Simulation summary

GeClBr (#12), at 6 gigapascals by GAM => electron effective mass 0.42 electron masses
PdSnSe4 (#12), initial space group C2/m by rev-vdW-DF2 => bulk modulus 42 GPa
Sn4ZnTe5 (#139) by r2SCAN => volume 30.8 Å³ per atom
MnPd2 (#63) by HSE06 (remark: not the ground state) => magnetic moment 1.62 μB per atom
Fe2Rh3Ge (#164), with the lattice vectors of Fe2Co3Ge by MS1 => magnetic moment 1.27 μB per atom
Cs2K2HfSe4 (#21) by r2SCAN => volume 49.2 Å³ per atom
ordered W1.5Mo0.5Si (#42), with the lattice vectors of Ta3MoSi2 by TM => density of states within about 0.2 eV of the Fermi level 0.676 states/eV per atom
AlGaN2 (P3m1), -2.4% uniaxial strain along [0001] by GW (G0W0 from PBE) => calculated smallest direct gap 4.416 eV